HgB2S4 in P-1 by r2SCAN+rVV10 → average volume per atom 21.7 Å³/atom
Zn4MgSrP4 in P-3m1 by r2SCAN → density 4.38 g/cm³, energy relative to competing phases 8 meV per atom, cohesive energy per atom 2.95 eV per atom
Li6Tl2P in P-3m1 by r2SCAN → magnetization M 0.00 Bohr magnetons per atom
CdAu3 in I4/mmm by r2SCAN → electrical resistivity due to phonon scattering at room temperature in the direction of highest conductivity, calculated with r²SCAN 5.11 micro-ohm cm, r2SCAN electrical resistivity anisotropy ratio (max/min) 1.15, electrical resistivity due to phonon scattering at 77 K, calculated with Ziman's formula and the r2SCAN functional 1.28 micro-ohm cm, temperature coefficient of the phonon-limited resistivity at room temperature in r2SCAN 0.34 % per K, r2SCAN Drude scattering time τ at room temperature 11.1 fs, r2SCAN plasma frequency 8.87 eV